Simulation summary

crystal, symmetry, case, functional, remark, result
a-In-Zn-O (In:Zn = 1:3) containing an H_i defect, -, realization no. 4 of the 153-atom cell, HSE06 + transition-state theory with r2SCAN prefactors, "a learned potential made the glass; the activation energy is too high, to judge by measurements", "defect diffusivity at 100 °C in charge state +1, as log10(D in cm²/s) -14.4"
a-In–Ga–Zn–O with cation ratio In:Ga:Zn = 4:1:1, -, "O atom (bonded to 3 In and 1 Zn; 3.30 Å from the defect) at interstitial H (charge -1; as a hydroxyl; nearest metals Zn at 2.4 Å, In at 2.7 Å, In at 3.1 Å, Ga at 3.1 Å and Ga at 3.2 Å)", HSE06 on r2SCAN geometries, "such values missed their lab check; a learned potential made the glass; it may ionize in a larger cell; metals trap two of the electrons, and in HSE06 such forms are almost never as stable as charge +1; includes a lasting rearrangement of the glass", ¹⁷O NMR quadrupolar coupling parameter C_Q 2.65 MHz
rutile GeO2, P42/mnm, "Ir on Ge's site, charge +1, spin 1, about D2h symmetry, nucleus: Ir with 6 O at 1.92 to 1.93 Å, part of the defect and with the most spin", DD-PBE0 on HSE06 geometries, "transition-metal guests' couplings missed their lab check; much of the isotropic part may be the PAW potential's error; the PAW potential made test molecules' isotropic parts too large; the orbital term is left out, and may be large; the isotropic part lacks core polarization", isotropic hyperfine constant a_iso of iridium-193 -86.0 MHz
bixbyite Y2O3, -, "S interstitial defect, most stable configuration on the diffusion path", PBEsol, not checked against measurements, "P_min (q = +2, E_F at VBM), lowest principal value of the elastic dipole tensor P_ij (P > 0 for expansion) 7.5 eV; middle principal elastic dipole moment at charge +2, Fermi level at VBM (sign convention: positive expands the crystal) 16.5 eV; most positive principal value of the elastic dipole tensor for charge state +2, Fermi level pinned at the VBM (positive for an expansive defect) 17.9 eV"
B occupying Si sites at the coincidence-lattice interface of tetragonal MoSi2(110) against N-terminated TiN(111), -, "1 solute per 0.71 nm², 4:9 surface unit cell match, twist angle 0.1°, TiN strain 0.9% and 0.6%", r2SCAN, "this method missed its lab check; an idealized interface, with no sites tried inside the TiN; the fracture surfaces are metastable", "ΔW_sep per solute atom (Rice-Wang), solute on the MoSi2 fracture surface, negative for embrittlement -0.01 eV; areal change in work of separation caused by the solute (negative if embrittling), solute on the MoSi2 fracture surface 0.00 J/m2"
clean GaN(10-10), -, "band of the antisymmetric N-C stretch of CH3 bonded to N (one mode per cell) at the reacting site after the step SiMe3(NMe2) → SiMe3* + NMe2*, cell area 1.0 nm²", PBEsol, the product may have lower forms, harmonic frequency 1187 1/cm
m-HfO2, -, "Rh incorporated on the Hf sublattice, charge +1, spin 1, about C1 symmetry, nucleus: Rh with 6 O at 1.84 to 2.14 Å, part of the defect and with the most spin", PBEsol on HSE06 geometries, "transition-metal guests' couplings missed their lab check; the orbital term is left out, and may be large", isotropic hyperfine constant a_iso of rhodium-103 23.4 MHz; anisotropic ¹⁰³Rh hyperfine constant b (A∥ = a + 2b) -9.53 MHz
"TiSi2(001) (Strukturbericht C54, clean surface)", -, "surface Ti atom (bonded to 8 Si, and to N of the adsorbate; 0.1 Å above the adsorbate-free surface's top heavy atom; one of 2 alike) beside reacted TiCp(NMe2)3 (split into C6H18N3Ti (on Si and Ti) and C5H5 (on Ti)), adsorbed at an areal density of 0.64/nm²", RPBE ΔSCF on r2SCAN+rVV10 geometries, "its lab check passed, but had no case like this; the thin slab distorts; the surface is metastable, as it has a lower form; other products may be lower", E_B(Ti 2p3/2) − E_B(substrate Ti 2p3/2) 0.68 eV